At the transition-state theory on r2SCAN+rVV10 level, the reaction W-O + H2S → W-SH + H-O of one molecule with one W-O bond in WO3 (amorphous) (at one 1.7 Å bond picked for a low product, with the attacked W bonded to 4 O, and the leaving O to 1 W) (remark: not checked against measurements; a learned potential made the glass; other bonds change too; its cells are open ones, with large voids; the search is unsure in glasses with a metal; the attacked bond doesn't fully break; no tunnelling or back reaction) shows a log₁₀ of the elementary-step rate constant in s⁻¹ once the molecule has reached the bond, at 400 °C of 7.5, a base-10 logarithm of the per-bond reaction rate in s⁻¹ under equilibrium with the gas phase (p = 1 bar, T = 400 °C) of 1.9, a log₁₀ of the elementary-step rate constant in s⁻¹ once the molecule has reached the bond, at 900 °C of 9.6 and a base-10 logarithm of the per-bond reaction rate in s⁻¹ under equilibrium with the gas phase (p = 1 bar, T = 900 °C) of 3.6.
According to r2SCAN ΔSCF on r2SCAN+rVV10 geometries, a surface Zn atom (bonded to 2 F and O, and to Cl of the adsorbate; 1.2 Å below the adsorbate-free surface's top heavy atom) beside reacted TaCl5 (split into Cl4Ta (on F, O and Zn) and Cl (on Zn)) on fluorinated w-ZnO(10-10), 11.9 F nm⁻² (coverage = 0.75/nm2) (remark: its lab check passed, but had no case like this; the surface is metastable, as it has a lower form; other products may be lower) has a ΔBE(Zn 2p3/2) vs. the substrate peak of 0.51 eV, an initial-state contribution to the Zn 2p3/2 core-level shift relative to the substrate peak of -0.03 eV and a final-state term of ΔE_B(Zn 2p3/2) relative to the substrate peak of 0.54 eV.